Calculated properties

With RPBE on rescaled PBEsol geometries, we obtain for the Co solute atom at the (0001) surface of hexagonal Ru [No. 194] (unreconstructed, with the B step (close-packed, with a triangular microfacet), on the vicinal (01-19) surface with terraces 10.5 Å wide on average, between A and B steps in turn, one Co per 8.1 Å of step, with Co in place of a top-layer Ru atom at the step's foot) an atomic magnetic moment of cobalt of 1.2 μ_B.

Calculations on Co interstitial migration in hexagonal NbSi₂ [No. 180] with PBEsol on r2SCAN geometries yield a magnetic moment of Co at the transition state of 0 μ_B.

Calculations on the Co_Cu–P_Cu defect pair in cubic Cu [No. 225] (108-site supercell, 4.38 Å apart, on lattice sites 4.37 Å apart, sharing 2 host neighbours) with r2SCAN meta-GGA (remark: a lower filling of the d orbitals may be missing) yield an atomic magnetic moment of cobalt of 1.87 μ_B and an atomic magnetic moment of phosphorus of 0.00 μ_B.